Calculated properties

[BLYP] ordered Ge₀.₅Si₀.₅C (R3m), in the unit cell of SnSiC₂: calculated minimum direct energy gap = 2.140 eV